Within DFT-PBEsol, La2FeAlO6 in C2/m (+3% biaxial strain in the (001) plane, other dimensions held) (remark: doubtful) is found to have a directionally averaged hole effective mass (harmonic mean) of 1.730 m_e. monoclinic C₅FeO₅ in No. 15 (under an applied pressure of 0.5 GPa) was studied in r²SCAN+D3(BJ) (remark: doubtful), where its directionally averaged hole effective mass (harmonic mean) equals 5.958 m_e.